First-principles data

Crystal	Space group	Case	Method	Remark	Result
ordered Hf0.5Zr0.5O2	Cmmm	scandium dopant on a hafnium site (Sc_Hf)	r²SCAN	-	number of unpaired electrons (q = 0) 1; number of unpaired electrons (q = -1) 0.0
Si2CN4	Aea2	As on C's site	r²SCAN	-	number of unpaired electrons (q = 0) 1; number of unpaired electrons (q = -1) 0.0
monoclinic Ga2O3	-	strontium dopant on a gallium site (Sr_Ga), 4i site, CN = 6 (O), mean d = 2.00 Å	r²SCAN	-	number of unpaired electrons (q = 0) 1; number of unpaired electrons (q = -1) 0.0
2H-WS2	P63/mmc	Ga on W's site	r²SCAN+rVV10	the spin is unsure	number of unpaired electrons (q = -2) 1; local magnetic moment on the Ga atom in charge state -2, within its PAW sphere 0.01 Bohr magnetons